Q: What does r2SCAN+rVV10 give for an O atom (bonded to C and Si; accepting an H bond from N, accepting an H bond from O) of intact adsorbed (3-aminopropyl)triethoxysilane on amorphous Al₂O₃ surface at a coverage of 7.2 OH per nm² (at a coverage of 0.45/nm²) (remark: one small patch, and a learned potential made the glass; the surface is metastable, as it has a lower form)?
A: The bond length O-C is 1.45 Å, the bond length O-Si is 1.66 Å, the hydrogen-bond length from H to its acceptor (accepted from O) is 1.94 Å, the hydrogen-bond length from H to its acceptor (accepted from N) is 2.07 Å and the height above the adsorbate-free surface's top heavy atom is 1.3 Å.

Q: What does RPBE//rev-vdW-DF2 give for the dissociation of adsorbed Si₃H₈ into adsorbed SiH₃SiHSiH₃ and H on CO-precovered Ni/Si-terminated NiSi(111) (8.6 CO/nm²) (slab area 1.16 × 10⁻¹⁴ cm² per cell) (remark: not checked against measurements; the surface itself rearranges; the layer rearranges into a higher form than its reference, and a lower one may exist)?
A: The reaction energy (each species adsorbed separately) is 0.77 eV.